Calculated properties

Crystal, Space group, System, Functional, Remark, Electron affinity [eV], expt.
LiP5 (100) surface, Pna2_1, 10.5 Å film, hybrid DFT (HSE06), -, 3.55, -
Sb2Se3, Pnma, "sheet, 1 layer", DFT (LDA), -, 4.44, Sb2Se3 (Pnma): electron affinity 4.15 eV
hexagonal WO3, P6/mmm, "(11-20) surface, 8.6 Å film", HSEsol, -, 6.22, WO3 (P21/c): electron affinity 6.4 eV
ZnO (100) surface, P4_2/mnm, 5.6 Å film, PBE0@PBE, -, 3.20, ZnO (P63mc): electron affinity 4.2 eV (approximate value)
alpha-cristobalite GeO2 (001) surface, P4_12_12, 11.0 Å film, DFT-PBEsol, -, 6.10, -
Na4SSe, P4/mmm, "(101) surface, 15.3 Å film", DFT-PBEsol, -, 1.83, -
B2 CsH (110) surface, -, 16.3 Å film, PBE+D3(BJ), -, 0.55, -
tetragonal ZrOS (100) surface, P4/nmm, 7.2 Å film, rSCAN, -, 4.01, -
MgCdZn3Se5, Imm2, "(100) surface, 6.1 Å film", BLYP, -, 3.37, -
MgZnO2 (11-20) surface, P3m1, 9.8 Å film, hybrid DFT (HSE06), -, 3.05, -
In2GaAlSe6, Cm, "sheet, 1 layer", HSE06@PBE, -, 3.95, -
Cu3In2AlO6 (100) surface, C2/m, 15.2 Å film, RPBE, -, 4.23, -
Mg2ZnSTe2 (11-20) surface, P3m1, 4.3 Å film, HSE06@PBE, -, 3.00, -
HfSeS, Cm, "sheet, 1 layer", r2SCAN+D3(BJ), -, 4.98, -
rock-salt AgCl (001) surface, Fm-3m, 10.9 Å film, PBE0@PBE, -, 3.78, AgCl (Fm-3m): electron affinity 3 eV
CaI2 (001) surface, Pnnm, 9.1 Å film, HSE06@PBE, -, 2.08, -
CdHgS2, P3m1, "(11-20) surface, 4.2 Å film", HSE06@PBE, -, 3.73, -
HfTiS4, C2/c, "sheet, 1 layer", PBE+D3(BJ), -, 5.54, -
CdSb-type ZnAs (001) surface, -, 11.5 Å film, DFT (r2SCAN), -, 4.05, -
CrF2 (010) surface, P2_1/c, 4.6 Å film, PBE+U, -, 4.83, -
Ge3Si, R3m, "(11-20) surface, 9.9 Å film, hydrogen-capped", MS2, -, 3.34, -
wurtzite CdSe, P63mc, "(10-10) surface, 7.6 Å film", WC, -, 4.44, CdSe (P63mc): electron affinity 4.95 eV (approximate value)
InAl4Sb5 (11-20) surface, R3m, 8.8 Å film, DFT-PBEsol, -, 4.17, -
ScAlO3 (11-20) surface, R3c, 7.6 Å film, vdW-DF-C09, -, 2.93, -
KI (110) surface, Pm-3m, 6.1 Å film, DFT-PBE, -, 1.98, KI (Fm-3m): electron affinity 1.1 eV
zinc-blende GaN (110) surface, F-43m, 11.1 Å film, DFT-PBEsol, -, 4.24, GaN (P63mc): electron affinity 4.1 eV (n-type)
SiO2, -, "(110) film, about 12 Å thick, with Se for the outermost O", DFT (LDA), -, 4.32, -
BiSb3Te6, Cm, "sheet, 1 layer", DFT (LDA), doubtful, 3.96, -
KAg3Se2 (110) surface, C2/m, 12.7 Å film, DFT-PBE, -, 3.27, -
LuN (110) surface, Fm-3m, 10.1 Å film, rev-vdW-DF2, -, 2.77, -
TiPtSi (110) surface, F-43m, 8.3 Å film, DFT-PBE, -, 4.07, -
2H delafossite CuInO2 (11-20) surface, -, 8.4 Å film, DFT (LDA), -, 4.85, -